Q: What does r2SCAN give for Gd2MgSiO6 (P21/c)?
A: The volumetric mass density is 7.30 g/cm^3, the signed distance to the hull of all other phases (positive above) is 53 meV/atom and the cohesive energy per atom is 6.54 eV/atom.